DFT results

## tetragonal BaSrTi2O6 (110) [perovskite (100)] on top of tetragonal BaTiO3 (100)
r2SCAN+rVV10 results
work of separation: 2.79 J/m²
shortest distance across: 1.95 Å
interface dipole: -3.29 eV

## orthorhombic SrHfO3 (101)/cubic SrO (100) interface
r2SCAN+rVV10 with HSE06 band edges results
valence offset (film less substrate): 0.26 eV
conduction offset (film less substrate): 1.23 eV

## Fm-3m La(111) on P63mc ZnO(0001)A
r2SCAN+rVV10 results
shortest distance across: 2.29 Å
interface dipole: -0.50 eV

## film of Sn (100) on C (001) (diamond type)
r2SCAN+rVV10 results
spacing: 2.01 Å

## GaN/amorphous Hf0.9Zn0.1O1.63N0.18 interface
r2SCAN with hybrid band edges results
remark: a learned potential made the glass; this method failed a lab check: barrier for electrons
electron barrier: 1.347 eV

## cubic HfRu (110)/orthorhombic Bi2MoO6 (100) interface
r2SCAN+rVV10 with HSE06 band edges results
remark: this method failed a lab check: a barrier's change between two metals on one substrate
electron barrier: 0.26 eV
hole barrier: 2.78 eV

## amorphous Hf0.7Sr0.3O1.7 on 4H-SiC
dielectric-dependent PBE0 results
remark: a learned potential made the glass
calculated insulator gap: 6.071 eV

## NbCr2 on 4H-SiC(000-1)
r2SCAN with HSE06 band edges results
remark: this method failed its lab check
electron barrier: 1.34 eV
hole barrier: 1.80 eV

## tetragonal Ba2SnO4 (001) on top of trigonal La2O2S (0001)
r2SCAN+rVV10 results
work of separation: 0.54 J/m²
shortest distance across: 2.64 Å
interface dipole: -1.10 eV

## H as an interstitial at the interface of MoSi2(001) on Si(110), 1.59×10¹⁴ per cm²
HSE06 hybrid DFT results
remark: the contact is strongly strained; an idealized interface; the same calculation in r2SCAN failed its lab check
segregation energy (from the interior of Si): -1.81 eV
segregation energy (from the interior of MoSi2): -0.98 eV
partition energy (inside MoSi2 less inside Si): -0.83 eV

## Zr3Mn on amorphous ZrO2
r2SCAN meta-GGA results
remark: a learned potential made the glass
work function of the parted electrode: 3.469 eV
unrelaxed work of separation: 3.820 J/m²

## hexagonal AlTi4N3 (0001)/orthorhombic CaNb2O4 (010) interface
r2SCAN+rVV10 with HSE06 band edges results
remark: this method failed a lab check: a barrier's change between two metals on one substrate
electron barrier: 2.06 eV
hole barrier: 0.03 eV